Computed values

* OH-covered m-HfO2(-111) (terminal hydroxyls: 2.3 nm⁻², bridging hydroxyls: 2.3 nm⁻²), reaction [C4H9S]* + HfCl4 → Cl* + [C4H9S]HfCl3* at a full inhibitor layer of butanethiol (bound by BuSH + OH* → C4H9S* + H2O; 3.8 per nm²), 1.31 nm² supercell, gas pressure 10 Pa: transition-state theory on optB88-vdW//r2SCAN+rVV10 (remark: not checked against measurements; from a constrained structure, not a true saddle; in the adsorbed product the ligand only bridges to the surface; the top may be a constrained point on the way into the layer; the top of the way in, as none of the reaction's own was located; with estimated vibrations) log10 of the back-reaction rate constant in s⁻¹ at 250 °C 2.4